Simulation summary

DFT (PBEsol) run on Ca1 In2 O4 [Cmcm, No. 63], neutral missing O atom (next to 2 Ca and 3 In), 28 atoms per supercell, pure elements as reference finished: formation energy E_f = 4.34 eV
TM run on Mo1 Rh2 W1 [Pmm2, No. 25], neutral missing Rh atom (site 2 of 2), 32 atoms per supercell, pure elements as reference (remark: doubtful: it includes the strain energy of another functional's geometry) finished: formation energy E_f = 3.78 eV
DFT (PBEsol) run on Al3 Co1 [P42/mnm, No. 136], neutral missing Al atom (2-fold site), 32-atom cell, Al-rich growth conditions finished: formation energy E_f = 1.47 eV
hybrid DFT (HSE06) run on Nb3 Re1 Se8, neutral missing Se atom (site 2 of 4) in a sheet, 36 atoms per supercell, pure elements as reference (remark: doubtful: it includes the strain energy of another functional's geometry) finished: formation energy E_f = 2.86 eV
DFT (r2SCAN) run on As2 Ba2 Mn1 O2 Zn2 [I4/mmm, No. 139], neutral missing Zn atom, 36 atoms per supercell, pure elements as reference finished: formation energy E_f = 0.61 eV
PET-OMat-S+D3(BJ) (machine-learned potential) run on Te2Se [R3m], neutral Se-on-Te antisite (3-fold site), 48-atom cell, Te-rich finished: formation energy E_f = -0.16 eV
DFT (PBEsol) run on Cd1 Mg3 O7 Zn3 [R3m, No. 160], neutral missing Zn atom (site 3 of 3), 42 atoms per supercell, pure elements as reference finished: formation energy E_f = 5.53 eV
hybrid DFT (HSE06) run on Ag3 Ge1 Mg4 [R-3m, No. 166], neutral missing Mg atom (14-fold site), 32 atoms per supercell, pure elements as reference (remark: doubtful: it includes the strain energy of another functional's geometry) finished: formation energy E_f = 1.13 eV
DFT (r2SCAN) run on Y6AsSe5 [C2/m], neutral As-on-Se antisite (site 2 of 3), 36-atom cell, from the pure elements finished: formation energy E_f = 0.08 eV
rev-vdW-DF2 run on Nb2AsP [Cm], neutral Nb vacancy (site 4 of 4), 24-atom cell, from the pure elements (remark: doubtful: it includes the strain energy of another functional's geometry) finished: formation energy E_f = 3.78 eV
DFT (PBEsol) run on Cl6 Ir1 K1 Ni1 [P312, No. 149], neutral K interstitial, 27 atoms per supercell, pure elements as reference finished: formation energy E_f = -1.43 eV
r2SCAN+D3(BJ) run on HfZr2TaSe8 [C2/m], neutral Se vacancy (site 1 of 4), 24-atom cell, from the pure elements finished: formation energy E_f = 3.94 eV
r2SCAN+SOC run on Al5 Sc2 Zr1 [I4/mmm, No. 139], neutral Zr antisite on the Sc site, 32 atoms per supercell, pure elements as reference (remark: doubtful: it includes the strain energy of another functional's geometry) finished: formation energy E_f = -0.04 eV
hybrid DFT (HSE06) run on Cd1 Mg1 O4 Zn2 [P2/m, No. 10], neutral Cd antisite on the Mg site, 32 atoms per supercell, pure elements as reference (remark: doubtful: it includes the strain energy of another functional's geometry) finished: formation energy E_f = 3.45 eV
TM run on Cr1 Mn4 W1 [F-43m, No. 216], neutral Cr antisite on the W site, 24 atoms per supercell, pure elements as reference (remark: doubtful: it includes the strain energy of another functional's geometry) finished: formation energy E_f = 0.74 eV
DFT (PBEsol) run on Cd5ZnSe4Te2 [Cm], neutral Cd vacancy (site 5 of 5), 36-atom cell, from the pure elements finished: formation energy E_f = 2.79 eV
DFT (PBEsol) run on Bi2 Ge1 Te1 Y4 [P2/m, No. 10], neutral missing Bi atom (site 1 of 2), 32 atoms per supercell, pure elements as reference finished: formation energy E_f = 2.56 eV
DFT (r2SCAN) run on Al1 In5 [Fmmm, No. 69], neutral missing In atom (10-fold site), 24-atom cell, In-rich growth conditions (remark: doubtful) finished: formation energy E_f = 0.21 eV
hybrid DFT (HSE06) run on In1 N6 Sc4 Y1 [P-3m1, No. 164], neutral H in an interstitial position, 36 atoms per supercell, pure elements as reference (remark: doubtful: it includes the strain energy of another functional's geometry) finished: formation energy E_f = 1.12 eV
hybrid DFT (HSE06) run on Ga3Al3N4P2 [P3m1], neutral Ga-on-P antisite (site 1 of 2), 36-atom cell, from the pure elements (remark: doubtful: it includes the strain energy of another functional's geometry) finished: formation energy E_f = 2.11 eV
DFT (PBEsol) run on Zr3Pd3Zn2Al [Amm2], neutral Zr vacancy (site 2 of 2), 27-atom cell, from the pure elements (remark: doubtful: it relaxed to a cell whose proportions differ from the given one's by over 8%) finished: formation energy E_f = 3.13 eV
DFT-LDA run on Te2 Ti1 [R-3m, No. 166], neutral Te antisite on the Ti site, 36-atom cell, Ti-rich growth conditions (remark: doubtful: it includes the strain energy of another functional's geometry) finished: formation energy E_f = 4.07 eV
DFT-LDA run on Si1 Ta1 Te1 [P4/nmm, No. 129], neutral Si antisite on the Ta site, 24 atoms per supercell, pure elements as reference (remark: doubtful: it includes the strain energy of another functional's geometry) finished: formation energy E_f = 2.69 eV
DFT (r2SCAN) run on Ge1 O4 Si1 [P2221, No. 17], neutral missing O atom (next to 2 Si), 24 atoms per supercell, pure elements as reference finished: formation energy E_f = 5.67 eV
r2SCAN+SOC run on Ir2 La1 Zr2 [I4/mmm, No. 139], neutral Ir interstitial, 25 atoms per supercell, pure elements as reference (remark: doubtful: it includes the strain energy of another functional's geometry) finished: formation energy E_f = -0.25 eV
DFT (r2SCAN) run on La1 P1 Se1 [Pnma, No. 62], neutral missing La atom, 24 atoms per supercell, pure elements as reference finished: formation energy E_f = 7.51 eV
DFT (r2SCAN) run on Al1 As1 Ga2 N2 [Pm, No. 6], neutral missing N atom (site 4 of 4), 24 atoms per supercell, pure elements as reference finished: formation energy E_f = 3.14 eV
optB86b-vdW run on Zn4S3Te [P-4m2], neutral O interstitial, 32-atom cell, from the pure elements (remark: doubtful: it includes the strain energy of another functional's geometry) finished: formation energy E_f = -0.60 eV
r2SCAN+rVV10 run on Ba2VN3 [Cmcm], neutral V vacancy, 36-atom cell, from the pure elements finished: formation energy E_f = 11.79 eV
r2SCAN+rVV10 run on Mo4SSe4Te3 [Cm], neutral Mo-on-Se antisite (site 4 of 4), 24-atom cell, from the pure elements finished: formation energy E_f = 4.98 eV
DFT (PBEsol) run on H2 O13 Ti6 [C2/m, No. 12], neutral missing Ti atom (site 2 of 3), 42 atoms per supercell, pure elements as reference finished: formation energy E_f = 14.97 eV
DFT (PBEsol) run on Co5 Fe11 [P4/mmm, No. 123], neutral missing Fe atom (site 1 of 4), 32-atom cell, Fe-rich growth conditions finished: formation energy E_f = 1.92 eV